Simulation summary

* Al2HfO5 in Pbam: HSE06 hybrid DFT calculated Eg (direct) 5.19 eV, calculated band gap including spin-orbit coupling 5.19 eV
* Ni7Tb3B2 in P6_3/mmc, #194, carbon interstitial (C_i): r2SCAN meta-GGA (remark: in a cell of 24 atoms) single-atom carbon binding energy in the host -0.71 eV, volume change on inserting one C atom 9.9 Å³
* SrRbBO3 in P2_13, #198: r2SCAN meta-GGA modulus of elasticity in shear 8 GPa, E-modulus 23 GPa
* ThCu2O4 in I4_1/a, #88: r²SCAN+U formation energy from the elements -2.23 eV per atom
* GaMo2Ta2B4 in Immm, #71: r2SCAN meta-GGA bulk modulus B0 266 GPa
* Mo2SeS3 in P3m1, #156: r²SCAN+rVV10 density ρ 5.44 g/cm^3, energy relative to the most stable decomposition products 7 meV/atom, cohesive energy (E_coh) 4.91 eV per atom
* SrGa12O19 in P63mc: r2SCAN meta-GGA net magnetic moment μ 0.00 μ_B/atom
* Rb2GeCl4 in P2_12_12, #18, (101) surface plane: r²SCAN+rVV10 surface energy per unit area 0.22 J/m²